Calculations on Si4BC4P [R3m] with r²SCAN yield a density of 3.14 g/cm³, an energy above competing phases of 59 meV/atom and a cohesive energy of 6.15 eV/atom.